Computed values

formula, symmetry, system, functional, remark, result
silicon carbide, "F-43m, #216", "Nb_Si at the Si core of the Lomer edge dislocation, Burgers vector 1/2⟨110⟩, line along ⟨110⟩, glide plane (001), core structure: 5/7 ring, one defect per 12.3 Å of line", HSE06 on r2SCAN geometries, the same calculation in r2SCAN missed its lab check in Si; the crystal between the cell's cores is strongly sheared, binding energy to the dislocation in charge state +1 (positive = attractive) 1.47 eV
Si, Fd-3m, "Ge on Si's site at the 90° Shockley partial, Burgers vector 1/6⟨112⟩, line along ⟨110⟩, glide plane (111), core structure: glide set, with the single-period reconstruction, one defect per 15.4 Å of line", dielectric-dependent r2SCAN hybrid on r2SCAN geometries, the same calculation in r2SCAN missed its lab check, binding energy to the dislocation in charge state 0 (positive = attractive) 0.09 eV
aluminum arsenide, "F-43m, #216", "H_i at the As-terminated core of the 30° Shockley partial, Burgers vector 1/6⟨112⟩, line along ⟨110⟩, glide plane (111), core structure: glide set, with its core atoms paired along the line, one defect per 16.1 Å of line", HSE06 on r2SCAN geometries, "the same calculation in r2SCAN missed its lab check in Si; includes the potential of a charged line, which depends on the cell", "dislocation binding energy for a Fermi level 0.68 eV above the valence band maximum, positive if attractive 0.65 eV; dislocation binding energy for a Fermi level 1.34 eV above the valence band maximum, positive if attractive 1.37 eV"
indium(III) phosphide, "F-43m, #216", "Ni_i at the P-terminated core of the 30° Shockley partial, Burgers vector 1/6⟨112⟩, line along ⟨110⟩, glide plane (111), core structure: glide set, with its core atoms paired along the line, one defect per 16.7 Å of line", HSE06 on r2SCAN geometries, "the same calculation in r2SCAN missed its lab check in Si; includes the potential of a charged line, which depends on the cell", "dislocation binding energy for a Fermi level 0.55 eV above the valence band maximum, positive if attractive 0.19 eV; dislocation binding energy for a Fermi level 1.29 eV above the valence band maximum, positive if attractive 1.47 eV"